Within PBEsol on HSE06 geometries, a complex of N substituting for O and N substituting for O in ordered Hf₀.₅Zr₀.₅O₂ (space group Pc, No. 7) (polar orthorhombic phase, Hf and Zr in alternate (001) planes, charge -1, spin 1/2, on the O site with 2 Hf and 1 Zr at a mean 2.11 Å and the O site with 2 Hf and 2 Zr at a mean 2.19 Å, about C1 symmetry, nucleus: Zr with 5 O at 2.06 to 2.29 Å and 2 N at 2.09 to 2.21 Å, 2.21 Å from the atom with the most spin) (remark: this charge is never the stable one; the isotropic part is numerically unsure by about 3 MHz; the isotropic part lacks core polarization) is found to have an isotropic ⁹¹Zr hyperfine coupling a of 12.3 MHz.

A Si atom (bonded to 2 C and 2 Cl) of intact adsorbed SiMe2Cl2 on bare Rh(111) (coverage 1.01 per nm²) was studied in PBEsol ΔSCF on r2SCAN+rVV10 geometries (remark: its lab check passed, but had no case like this; at best metastable, as a reacted form is lower), where its core-level Si 2p3/2 binding energy (from the Fermi level, calibrated to one measured line) equals 101.99 eV.